At the PBE level, NaCl-type ZrAs shows a magnetization M of 0.00 μB/atom.